Simulation summary

Within N12-SX, Cu3AuS2 (R32) (+4.5% uniaxial strain along [0001]) is found to have a calculated Eg (direct) of 2.184 eV.
Within PBEsol, Be2HgZnTeSe3 (Cm) (-1.6% biaxial strain in the (001) plane) is found to have a calculated Eg (direct) of 0.589 eV.
Within GW (G0W0@HSE06), orthorhombic CoAsO4 (Pnc2) is found to have a calculated Eg (direct) of 3.912 eV.
Within HSE06, γ-PbGe4O9 (+3.6% axial strain along [100] at fixed cross-section) is found to have a calculated Eg (direct) of 5.365 eV.
Within PBEsol+D3(BJ), Sr2TeCl2 (P-3m1) (on the lattice of Ca2TeCl2) is found to have a calculated Eg (direct) of 3.276 eV.
rhombohedral Ti4Te3SeH4I4 (R3m) (in the Hf4Te3SeH4I4 lattice) was studied in PBE0, where its calculated Eg (direct) equals 2.451 eV.
Within DD-PBE0, monoclinic C2H3AuClN (P2_1/m) is found to have a calculated Eg (direct) of 5.685 eV and an optical transition energy (median) of 10.73 eV.
YHBrI (P-3m1) was studied in LDA, where its calculated Eg (direct) equals 3.067 eV.
Within vdW-DF-cx, triclinic PdAs2F12 (P-1) is found to have a calculated Eg (direct) of 0.429 eV.
monoclinic InGa5P2As4 (Pm) (+1.2% biaxial strain parallel to (001)) was studied in HSE06, where its calculated Eg (direct) equals 1.190 eV, its hole effective mass mh* harmonically averaged over directions equals 0.157 m0, its E(ε) − E(0) equals 3.393 meV atom⁻¹ and its avg. in-plane stress (+ = tension) equals 1.935 GPa.
orthorhombic ordered Cd0.75Hg0.25S (Amm2) was studied in HSE06, where its calculated Eg (direct) equals 1.581 eV.
Within evGW0@PBEsol, trigonal BaPb2Te3 (P-3m1) (-1% biaxial strain parallel to (0001)) is found to have a calculated Eg (direct) of 1.791 eV and an optical transition energy (median) of 3.374 eV.
Within PBEsol, Pb3SnMgTe5 (R3m) (-1% uniaxial strain along [11-20]) is found to have a calculated Eg (direct) of 0.486 eV.
Within OFR2, InGa5AsSb5 (P3m1) (on the lattice of InAl5AsSb5) (remark: doubtful: the gap is so narrow that the bands may be crossed or inverted) is found to have a calculated Eg (direct) of 0.017 eV.
tetragonal LuAgS2 (I4_1md) (at 6 GPa) was studied in mBEEF, where its calculated Eg (direct) equals 2.977 eV.
Within rVV10, tetragonal CS2 (P4_2/mnm) (at 2 GPa) is found to have a calculated Eg (direct) of 2.329 eV.
cubic Be3PbS4 (P-43m) was studied in PBEsol+D3(BJ), where its calculated Eg (direct) equals 1.341 eV.
MgScNO (Pbcm) (at 6 GPa) was studied in DD-r2SCANH, where its calculated Eg (direct) equals 3.348 eV.
tetragonal HgAl2Te4 (P-42m) was studied in r2SCAN+rVV10, where its calculated Eg (direct) equals 1.156 eV.
Within r²SCAN, orthorhombic ordered MgSe0.125Te0.875 (Pmm2) (under uniaxial strain of +1.5% in the [010] direction) is found to have a calculated Eg (direct) of 2.792 eV.
rhombohedral Ag3NbS3Se (R3m) was studied in DD-PBE0, where its calculated Eg (direct) equals 3.263 eV.
Within HSE06, Mg2Pb5S5Se2 (Cm) (on the lattice of Mg2Cd5S5Se2) is found to have a calculated Eg (direct) of 1.739 eV and an optical transition energy (median) of 4.089 eV.
orthorhombic NaCuSe (Cmme) (+2% biaxial strain parallel to (001)) was studied in DD-r2SCANH, where its calculated Eg (direct) equals 3.907 eV and its optical transition energy (median) equals 6.558 eV.
Within r2SCANh, trigonal Hg2Cd4S3Se3 (P3m1) is found to have a calculated Eg (direct) of 0.958 eV.